* AlZnV2 (1 1 0) in No. 123, 9.1 Å thick: PW91 density of states within about 0.2 eV of the Fermi energy 0.807 states/eV per atom
* Au (gold), (001)-oriented film, thickness ~12 Å, Nb replacing the outermost Au atoms: PBE density of states within about 0.2 eV of the Fermi energy 1.464 states/eV per atom
* Ag3Pd (1 0 0) in No. 139, 10.3 Å thick: r²SCAN density of states within about 0.2 eV of the Fermi energy 0.263 states/eV per atom
* AlCuCo (1 1 0) in No. 216, 5.9 Å thick: PBE (remark: doubtful) density of states within about 0.2 eV of the Fermi energy 0.833 states/eV per atom, spin polarization P close to the Fermi level -33.86 %, highest spin moment of any atom 1.451 Bohr magnetons